First-principles data

Crystal  Symmetry  Theory  Electronic density of states near the Fermi level (within about 0.4 eV) [states/eV per atom]  Highest Gamma-point phonon wavenumber of the calculated cell [cm-1]  Formation energy referenced to the I4/mmm phases of CaHf₂Ir₂ and CaZr₂Ir₂ [meV atom⁻¹]
tetragonal CaHfZrIr₂  I-4m2, no. 119  DFT (r2SCAN)  0.612  244.0  1.607